First-principles data

e + Mo(PF₃)₃ → PF₃ + Mo(PF₃)₂+ + 2e (dissociative ionization, gas phase) by r²SCAN-D4//ωB97X-D3(BJ) (remark: not checked against measurements; a ground state's spin is unsure) -> thermochemical threshold Eth(0 K) 9.66 eV
hydrogen interstitial (H_i) in amorphous Ga-Zn oxide with Ga:Zn = 5:1, sample average by HSE06 (relaxed in HSE06) + transition-state theory with r²SCAN prefactors (remark: a learned potential made the glass; the activation energy is too high, to judge by measurements) -> log₁₀ Dq (cm² s⁻¹), q = +1, at 100 °C -19.3, log₁₀ Dq (cm² s⁻¹), q = +1, at 200 °C -15.5, log₁₀ Dq (cm² s⁻¹), q = +1, at 300 °C -13.0, log₁₀ Dq (cm² s⁻¹), q = +1, at 400 °C -11.3
a-SiO_x with x = 1.75 (simulation cell: Si₄₀O₇₀), one H2O molecule, solute at rest in its lowest-energy site in one amorphous cell, centred 2.5 Å from the nearest atom of the solute-free host, minimum solute–host separation r(H–O) = 1.88 Å by r²SCAN+rVV10 (remark: the glass is a bond-switching model) -> Bader charge q_mol of the molecule 0.00 e, r_max (longest bond in the molecule) 0.972 Å, maximum atomic displacement of the glass 0.25 Å, glass strain energy 0.09 eV
amorphous 5:1:6 indium-gallium-zinc oxide, In atom (neighbours O at 2.14, 2.14, 2.15, 2.18, 2.20 and 2.36 Å; nearest metal Zn at 2.99 Å; 4.17 Å from the defect) at an O vacancy holding two H (charge +1; as two H on metals; the missing O was bonded to 2 In and 1 Ga; nearest metals Ga at 1.7 Å, In at 2.1 Å, Zn at 3.1 Å, In at 3.3 Å and Zn at 3.3 Å) by LAK on r²SCAN geometries (remark: a learned potential made the glass; the structure isn't a minimum in HSE06; this form is never the stable one in HSE06) -> s-orbital spin population in the atom's PAW sphere -0.001 electrons, p contribution to the atom's net spin in its projector augmented-wave (PAW) sphere 0.001 electrons, local d spin magnetization in the PAW sphere 0.001 electrons
hydroxylated α-Al2O3(0001), with 15.3 bridging OH per nm², band of the symmetric Al-O stretch of O bonded to two Al and Hf (mixed with the Hf-O stretch of O bonded to two Al and Hf; skeletal bend at Al bonded to six O; one mode per cell) at the reacting site after the step O-H* + Hf(OMe)4 → O-Hf(OMe)3* + MeOH, 1.4 nm² cell by GGA-PBEsol (remark: the product may have lower forms) -> avg. bond length (stretching bonds) 1.805 Å
NbAs in I4₁md, suspended (001)-oriented film, 1.18 nm in thickness,, 8 atomic layers thick, inequivalent surfaces, Nb-terminated top covered by an ordered chlorine overlayer at 8.3 atoms nm⁻² by PBEsol on rescaled r²SCAN geometries -> density of states at the Fermi energy per conductor atom 0.503 states/(eV atom)
Ga-Zn-O in the amorphous phase (Ga:Zn at. ratio 1:2), Zn atom (neighbours O at 1.94, 1.95, 1.98 and 2.17 Å; nearest metal Ga at 3.01 Å; 5.29 Å from the defect) at an O vacancy holding one H (charge 0; as H on metal; the missing O was bonded to 2 Ga and 1 Zn; nearest metals Zn at 1.9 Å, Ga at 2.0 Å, Ga at 2.0 Å, Zn at 2.5 Å and Ga at 3.3 Å) by LAK on r²SCAN geometries (remark: not checked against measurements; a learned potential made the glass; it may ionize in a larger cell; the isotropic part lacks core polarization; this form is never the stable one in HSE06) -> isotropic value of the ⁶⁷Zn hyperfine A tensor 28.7 MHz, smallest-magnitude principal value of the ⁶⁷Zn hyperfine tensor 27.5 MHz, intermediate-magnitude ⁶⁷Zn A-tensor principal component 28.3 MHz, largest-magnitude ⁶⁷Zn A-tensor principal component 30.2 MHz
oxygen vacancy with incorporated fluorine near the interface of amorphous SiO₂ on amorphous InGaZnO₄, model 2, z = 1.3 Å into amorphous InGaZnO₄, with z = 0 at interface 2 by HISS (remark: one site in one model; not checked against measurements) -> binding energy of F relative to a free F atom (positive if bound), Fermi level at the CBM of amorphous InGaZnO₄ 5.32 eV